First-principles data

Sc$_{2}$Si [Pnma]; r2SCAN; B$_{0}$ 80 GPa
DyRu2Ge2 [I4/mmm]; r2SCAN; B$_{0}$ 150 GPa
KCuPtS3 [C2/m]; r2SCAN; B$_{0}$ 57 GPa
AlGa$_{4}$LuLa$_{2}$O$_{12}$ [Ibca]; r2SCAN; B$_{0}$ 167 GPa